HSE06@PBE run on GeSi₂ [C2/m, no. 12], (100) facet, 11.8 Å thick hydrogen-passivated film finished: conduction band minimum below the vacuum level = 3.33 eV
DFT (LDA) run on In2Ga2AlAs5 [Cm], (010) surface, 4.1 Å film finished: E_surf = 0.62 J m-2